First-principles data

Formula	Symmetry	Case	Theory	Remark	Result
CdAuPd2	P4/mmm, #123	-	phonons alone in r2SCAN, at 300 K	-	electronic mean free path ℓ at room temperature calculated with r²SCAN 50.0 nm
Pt6Sn2B	Fm-3m	(111) surface	r2SCAN	perhaps lowered by a distortion	surface energy 0.71 J m-2
MgNiO2	R-3m	temperature: 300, grain: 20	r2SCAN+U	-	relative weight of four-phonon processes in the scattering of heat-conducting phonons at room temperature (r2SCAN+U Boltzmann transport) 5.9 %; Λ_50 (r2SCAN+U phonon BTE, 300 K) 47.0 nm
Zr4BN3	Pm-3m	-	r2SCAN	-	net spin moment 0.00 Bohr magnetons per atom